Simulation summary

amorphous AlBO3 on GaN by r²SCAN with hybrid band edges (remark: a learned potential made the glass) -> hole tunneling barrier 1.74 eV
Ru(10-10) on a Pb2ZrTiO6(110) [perovskite (100)] substrate by r²SCAN+rVV10 with HSE06 band edges (remark: this method failed a lab check: a barrier's change between two metals on one substrate) -> φ_Bp 1.97 eV
CrIr/a-HfO2 interface by r²SCAN with HSE06 band edges (remark: a learned potential made the glass; doubtful) -> φ_Bp 3.49 eV
4H-SiC/a-Y0.8Al0.2O0.91N0.39 interface by r²SCAN with hybrid band edges (remark: a learned potential made the glass) -> hole tunneling barrier 0.912 eV
LaRe/a-HfO2 interface by r²SCAN with HSE06 band edges (remark: a learned potential made the glass; doubtful) -> φ_Bp 4.51 eV
Ru3Ti/a-Al2O3 interface by r²SCAN with HSE06 band edges (remark: a learned potential made the glass; doubtful) -> φ_Bp 4.13 eV
BaLa on amorphous SiO2 by r²SCAN with HSE06 band edges (remark: a learned potential made the glass; doubtful) -> φ_Bp 6.55 eV
GaN/a-MgTiO3 interface by r²SCAN with hybrid band edges (remark: a learned potential made the glass) -> hole tunneling barrier 1.19 eV
Mg3Pt on amorphous ZrO2 by r²SCAN with HSE06 band edges (remark: a learned potential made the glass; doubtful) -> φ_Bp 4.39 eV
Be/a-HfO2 interface by r²SCAN with HSE06 band edges (remark: a learned potential made the glass; doubtful) -> φ_Bp 4.37 eV
HfRu(100) on a SnF4(001) substrate by r²SCAN+rVV10 with HSE06 band edges (remark: this method failed a lab check: a barrier's change between two metals on one substrate) -> φ_Bp 5.47 eV
Ti3Zr/a-Al2O3 interface by r²SCAN with HSE06 band edges (remark: a learned potential made the glass; doubtful) -> φ_Bp 4.77 eV